DFT results

When the reaction Zr* + 4 F* + 4 H2(g) → Zr vacancy + ZrH4(g) + 4 HF(g) at a top Zr atom (originally bonded to 6 F) on β-ZrF4(-111) surface (simulation cell with a 1.80 nm² cross-section parallel to the surface) is calculated with rev-vdW-DF2//r²SCAN+rVV10 (remark: r2SCAN+rVV10 missed its lab check on which materials etch), the energy of the overall reaction per atom removed is 11.58 eV.

We ran RPBE//r²SCAN+rVV10 on the reaction Zr* + 4 F* + 2 H2O(g) → Zr vacancy + ZrF2(OH)2(g) + 2 HF(g) at a top Zr atom (originally bonded to 6 F; already out on the surface, 6.4 Å from its lattice site) on m-ZrO2(-111) fluorinated to 18.0 F per nm² (with surface reconstruction, 1.33 nm² surface cell) (remark: r2SCAN+rVV10 missed its lab check on which materials etch; the surface has many rebuilt forms, and lower ones may exist; the surface is metastable, as it has a lower form) and found that its energy of the overall reaction per atom removed is 2.06 eV.

We ran rev-vdW-DF2//r²SCAN+rVV10 on the reaction Sc* + 3 F* + 2 N2H4(g) → Sc vacancy + ScF3(N2H4)2(g) at a top Sc atom (originally bonded to 5 F) on fivefold-coordinated site on ScF3(100) (simulation cell with a 1.62 nm² cross-section parallel to the surface) (remark: not checked against measurements; includes a rearrangement of the surface; the vacancy's form may be peculiar to r2SCAN+rVV10) and found that its energy of the overall reaction per atom removed is 2.54 eV.

We ran RPBE//r²SCAN+rVV10 on the reaction Zr* + 4 F* + NH3(g) → Zr vacancy + ZrF4(NH3)(g) at a top Zr atom (originally bonded to 6 F) on amorphous ZrF4 (simulation cell with a 1.39 nm² cross-section parallel to the surface) (remark: not checked against measurements; one site of one small amorphous model) and found that its energy of the overall reaction per atom removed is 0.65 eV.

When the reaction Sn* + 4 F* + 4 CH3OH(g) → Sn vacancy + Sn(OCH3)4(g) + 4 HF(g) at a top Sn atom (originally bonded to 6 F) on SnF4(001) (1.65 nm² cell) is calculated with r²SCAN+rVV10 (remark: this method missed its lab check on which materials etch), the energy of the overall reaction per atom removed is 5.82 eV.

We ran r²SCAN+rVV10 on the reaction Y* + 3 F* + SiH4(g) → Y vacancy + YHF2(g) + SiH3F(g) at a top Y atom (originally bonded to 3 O and 3 F) on bixbyite-structure Y2O3(111) fluorinated to 3.1 F per nm² (simulation cell with a 1.94 nm² cross-section parallel to the surface) (remark: this method missed its lab check on which materials etch) and found that its energy of the overall reaction per atom removed is 9.98 eV.

When the reaction Sn* + 4 F* + 2 NMe3(g) → Sn vacancy + SnF4(NMe3)2(g) at a top Sn atom (originally bonded to 5 O and 1 F) on fluorinated rutile SnO2(110) (9.3 F/nm²) (simulation cell with a 1.29 nm² cross-section parallel to the surface) is calculated with r²SCAN+rVV10 (remark: not checked against measurements; sensitive to the slab's thickness), the energy of the overall reaction per atom removed is 2.89 eV.

We ran ωB97M-V//r²SCAN+rVV10 on the reaction Al* + 3 F* + 2 pyridine(g) → Al vacancy + AlF3(py)2(g) (py = pyridine) at a top Al atom (originally bonded to 6 F) on α-AlF3(01-12) at its sixfold site (1.92 nm² cell) (remark: not checked against measurements) and found that its energy of the overall reaction per atom removed is 2.75 eV.

We ran r²SCAN+rVV10 on the etch reaction LaCl3(s) + 3 CH3COOH(g) → La(CH3COO)3(g) + 3 HCl(g) of LaCl3 (bulk) (space group P63/m) and found that its energy of the overall reaction per atom removed is 3.06 eV.